* C2/m In2Ge2O7(110) on P21/c Mg3P2O8(011): r2SCAN+rVV10 with HSE06 band edges VBO (In$_{2}$Ge$_{2}$O$_{7}$ relative to Mg$_{3}$P$_{2}$O$_{8}$) 0.176 eV, CBO (In$_{2}$Ge$_{2}$O$_{7}$ relative to Mg$_{3}$P$_{2}$O$_{8}$) -3.19 eV
* I41/amd CaCrO4(101) on P63/m Ca5P3O12F(10-11): r2SCAN+rVV10 ideal work of separation (W$_{sep}$) 0.928 J m-2, shortest nearest-neighbor distance across the interface 2.30 angstrom, dipole-induced potential shift at the interface -1.09 eV
* 1T'-MoTe$_{2}$(001) on top of Ba$_{2}$TiO$_{4}$(010): r2SCAN+rVV10 with HSE06 band edges (remark: this method failed a lab check: a barrier's change between two metals on one substrate) electron injection barrier 4.47 eV, hole injection barrier 1.29 eV
* Pnma Sb2S3(100) on C2/m Sb2AsS2(20-1): r2SCAN+rVV10 with HSE06 band edges VBO (Sb$_{2}$S$_{3}$ relative to Sb$_{2}$AsS$_{2}$) -1.22 eV, CBO (Sb$_{2}$S$_{3}$ relative to Sb$_{2}$AsS$_{2}$) -0.0378 eV
* Ar(111)/CeO$_{2}$(111): r2SCAN+rVV10 ideal work of separation (W$_{sep}$) 0.177 J m-2, shortest nearest-neighbor distance across the interface 3.61 angstrom, dipole-induced potential shift at the interface -0.328 eV
* CuGaSe$_{2}$(110)/Si$_{3}$Ge(112) [diamond structure (110)] heterointerface: r2SCAN+rVV10 with HSE06 band edges VBO (CuGaSe$_{2}$ relative to Si$_{3}$Ge) -0.570 eV, CBO (CuGaSe$_{2}$ relative to Si$_{3}$Ge) -0.0312 eV
* LaP(100)/NaTlO$_{2}$(10$\bar{1}$4) heterointerface: r2SCAN+rVV10 with HSE06 band edges VBO (LaP relative to NaTlO$_{2}$) 2.54 eV, CBO (LaP relative to NaTlO$_{2}$) 0.792 eV
* Li$_{3}$NbO$_{4}$(100)/IrP$_{3}$(100): r2SCAN+rVV10 ideal work of separation (W$_{sep}$) 0.716 J m-2, shortest nearest-neighbor distance across the interface 1.66 angstrom, dipole-induced potential shift at the interface -1.43 eV
* Ga(010) on HfO2(101) (tetragonal zirconia structure): r2SCAN+rVV10 with HSE06 band edges electron injection barrier 2.58 eV
* Ca$_{2}$Ga$_{2}$Se$_{2}$S$_{3}$ (space group P$\bar{3}$m1): r2SCAN meta-GGA average volume per atom 24 Å³/atom
* Ag(100)/LaS(100): r2SCAN+rVV10 ideal work of separation (W$_{sep}$) 1.32 J m-2, shortest nearest-neighbor distance across the interface 3.40 angstrom, contact potential across the interface 2.30 eV
* film of Ti(0001) on Sc$_{2}$O$_{3}$(110): r2SCAN+rVV10 interface distance d$_{int}$ 1.36 angstrom
* R-3c PrAlO3(10-11) on P42/mnm TiO2(101): r2SCAN+rVV10 ideal work of separation (W$_{sep}$) 2.11 J m-2, shortest nearest-neighbor distance across the interface 1.83 angstrom, dipole-induced potential shift at the interface -0.170 eV
* Ru$_{7}$B$_{3}$(0001)/Cu$_{2}$HgSiS$_{4}$(010): r2SCAN+rVV10 (remark: this method failed a lab check: work of separation) ideal work of separation (W$_{sep}$) 2.17 J m-2
* BiAl0.5Lu0.5O3/KTa0.75Nb0.25O3 heterojunction, pseudomorphic on K0.5Na0.5SbO3(001): a dielectric-dependent hybrid with spin–orbit coupling VBO (BiAl$_{0.5}$Lu$_{0.5}$O$_{3}$ relative to KTa$_{0.75}$Nb$_{0.25}$O$_{3}$) 0.615 eV, calculated bandgap of BiAl$_{0.5}$Lu$_{0.5}$O$_{3}$ 3.41 eV, calculated bandgap of KTa$_{0.75}$Nb$_{0.25}$O$_{3}$ 3.56 eV
* Pd(111)/Hf$_{3}$Ge$_{2}$(100), coincidence cell 3: r2SCAN+rVV10 ideal work of separation (W$_{sep}$) 4.83 J m-2, shortest nearest-neighbor distance across the interface 2.41 angstrom, contact potential across the interface 1.79 eV
* NbRh$_{3}$(100)/BaCu$_{2}$S$_{2}$(001): r2SCAN+rVV10 (remark: this method failed a lab check: work of separation) ideal work of separation (W$_{sep}$) 2.92 J m-2
* Hf$_{3}$Zn/a-HfO$_{2}$ interface: r2SCAN with HSE06 band edges (remark: a learned potential made the glass; doubtful) hole injection barrier 4.32 eV
* MgZrGa$_{2}$ (space group P4/mmm): r2SCAN meta-GGA average volume per atom 18 Å³/atom
* melilite-type Ba$_{2}$ZnGe$_{2}$O$_{7}$: r2SCAN meta-GGA elastic shear modulus 36 GPa, modulus of elasticity 94 GPa
* Pt$_{2}$Si(112) on top of ZnGeAs$_{2}$(110): r2SCAN+rVV10 with HSE06 band edges (remark: this method failed a lab check: a barrier's change between two metals on one substrate) electron injection barrier 0.501 eV, hole injection barrier 0.521 eV
* Al$_{2}$TiO$_{5}$(010)/orthorhombic BaTiO$_{3}$(010): r2SCAN+rVV10 ideal work of separation (W$_{sep}$) 1.33 J m-2, shortest nearest-neighbor distance across the interface 1.83 angstrom, dipole-induced potential shift at the interface 1.81 eV
* Zr$_{2}$Se(100)/ZrSe$_{3}$(001): r2SCAN+rVV10 (remark: this method failed a lab check: work of separation) ideal work of separation (W$_{sep}$) 1.76 J m-2
* Bi$_{2}$Ru$_{2}$O$_{7}$(111) on top of K$_{2}$Se$_{3}$(110): r2SCAN+rVV10 with HSE06 band edges (remark: this method failed a lab check: a barrier's change between two metals on one substrate) electron injection barrier 0.216 eV, hole injection barrier 1.27 eV
* MoSe$_{2}$(0001)/CsCl(100), coincidence cell 3: r2SCAN+rVV10 ideal work of separation (W$_{sep}$) 0.143 J m-2, shortest nearest-neighbor distance across the interface 3.71 angstrom, dipole-induced potential shift at the interface 0.401 eV
* Ni(111)/SnNb$_{2}$O$_{6}$(001): r2SCAN+rVV10 (remark: this method failed a lab check: work of separation) ideal work of separation (W$_{sep}$) 1.44 J m-2
* ScRh$_{3}$(100) on top of CuBSe$_{2}$(101): r2SCAN+rVV10 with HSE06 band edges (remark: this method failed a lab check: a barrier's change between two metals on one substrate) electron injection barrier 1.62 eV, hole injection barrier 0.728 eV
* FeBO$_{3}$(10$\bar{1}$4)/Al$_{2}$TiO$_{5}$(010): r2SCAN+rVV10 ideal work of separation (W$_{sep}$) 0.957 J m-2, shortest nearest-neighbor distance across the interface 1.90 angstrom, dipole-induced potential shift at the interface -0.538 eV
* tetragonal BaTiO$_{3}$(100)/ScNiSb(100): r2SCAN+rVV10 shortest nearest-neighbor distance across the interface 1.99 angstrom
* BP(100)/hexagonal CdSe(10$\bar{1}$0): r2SCAN+rVV10 ideal work of separation (W$_{sep}$) 1.52 J m-2, shortest nearest-neighbor distance across the interface 2.04 angstrom, dipole-induced potential shift at the interface 0.797 eV
* Ir(111) on Pb-ended PbTiO3(100) (tetragonal perovskite structure): r2SCAN+rVV10 (remark: this method failed a lab check: a work of adhesion's change between two substrates) separation work 1.03 J m-2, work of adhesion (capped at twice the metal surface energy) 1.03 J m-2, contact angle θ 130 deg
* In on BAs(110): r2SCAN meta-GGA γ$_{int}$ 0.838 J m-2